DFT results

DFT-PBEsol gives B substituting for C (site 1 of 2) in SnSi3C4 [R3m] (under -0.5% of biaxial strain in the (111) plane (on the ordered crystal's own axes), 1 in 16) an a of 6.364 Å, a unit-cell parameter c of 7.851 Å, an average of the 4 shortest interatomic distances from the doping site of 2.011 Å and a change in cell volume per atom of 0.063 %. DFT-PBE gives rhombohedral In2Ga2AlP5 [R3m, #160] an a of 4.019 Å and a unit-cell parameter c of 49.38 Å. DFT-r2SCAN predicts that trigonal GaAl2N3 [P-3m1, #164] has an a of 2.898 Å and a unit-cell parameter c of 7.107 Å. r2SCAN+rVV10 predicts that a Sb-for-W substitution (Sb_W) (next to 4 S, 2 Te and 2 W) in monoclinic W4S3Se2Te3 [Pm, #6] (25% Sb doping) has an a of 6.059 Å, a cell parameter along the b axis of 3.378 Å, a unit-cell parameter c of 13.90 Å, an average of the 8 shortest interatomic distances from the doping site of 2.833 Å and a change in cell volume per atom of 2.703 %. DFT-PBEsol gives Ti substituting for Nb (site 2 of 2) in TaNb3P4 [C2] (1 in 12) an a of 4.689 Å, a cell parameter along the b axis of 11.28 Å, a unit-cell parameter c of 4.685 Å, an average of the 6 shortest interatomic distances from the doping site of 2.498 Å and a change in cell volume per atom of -0.202 %. When NiFe (P4/mmm) is measured, a = 2.533, c = 3.582 Å (tetrataenite, tetraauricupride type, primitive tetragonal cell, Z=1). When NiFe (tetrataenite, P4/mmm) is measured, the density is 8.275 g/cm³ (calculated from cell). DFT-PBEsol predicts that L10 NiFe [P4/mmm] has an a of 2.471 Å, a unit-cell parameter c of 3.523 Å, a calculated density of 8.838 g/cm³, a mean NN distance of 2.471 Å and a shortest interatomic contact of 2.471 Å. DFT-PBE gives Al2NP [P3m1] an a of 3.489 Å, a unit-cell parameter c of 5.795 Å, a calculated density of 2.689 g/cm³, a mean NN distance of 2.038 Å and a shortest interatomic contact of 1.911 Å. rVV10 predicts that a Bi-for-Te substitution (Bi_Te) in trigonal NbWSe3Te [P3m1, #156] (11.1% Bi doping) has an a of 3.454 Å, a unit-cell parameter c of 13.57 Å, an average of the 3 shortest interatomic distances from the doping site of 3.091 Å and a change in cell volume per atom of -0.232 %. In experiments on TiCo2 (Fd-3m), a = 6.691 Å (TiCo2(c), cubic). DFT-PBEsol gives C15 TiCo2 [Fd-3m, #227] an a of 6.546 Å. r2SCAN+D3(BJ) gives rhombohedral In2Ga2Se3Te [R3m, #160] an a of 3.958 Å and a unit-cell parameter c of 50.11 Å. PBE+D3(BJ) gives a P-for-Se substitution (P_Se) in rhombohedral BiSb3SeTe5 [R3m, #160] (1-in-4 replacement) an a of 4.230 Å, a unit-cell parameter c of 59.34 Å, an average of the 3 shortest interatomic distances from the doping site of 2.766 Å and a change in cell volume per atom of -1.423 %. DFT-r2SCAN gives a N-for-O substitution (N_O) (next to 2 Ti) in orthorhombic Ba2TiNbO6 [Cmmm, #65] (1-in-18 replacement) an a of 8.102 Å, a cell parameter along the b axis of 8.099 Å, a unit-cell parameter c of 4.076 Å, an average of the 2 shortest interatomic distances from the doping site of 1.907 Å and a change in cell volume per atom of 0.636 %.